DFT results

According to GGA-PBEsol, a Ga atom occupying a Ge lattice site (GaGe) (site 1 of 2) in Pd₂Ge (No. 157) (on 1 of 9 sublattice sites) has a substitution energy of -0.2 eV.
At the GGA-PBE level, an O atom occupying a N lattice site (ON) (site 4 of 4) in alpha-silicon nitride (No. 159) (on 1 of 16 sublattice sites) (remark: doubtful: it includes the strain energy of another functional's geometry) shows a substitution energy of 1.3 eV.
At the GGA-PBEsol level, Al substituting for Si (next to 3 Co, 1 Ni and 1 Si) in HfCoNiSi2 (C2/m) (1 in 12) shows a substitution energy of 1.2 eV.
At the MACE-MPA-0 (machine-learned potential) level, a C atom occupying a N lattice site (CN) in TaNbN₂ (No. 174) (on 1 of 18 sublattice sites) shows a substitution energy of 1.9 eV.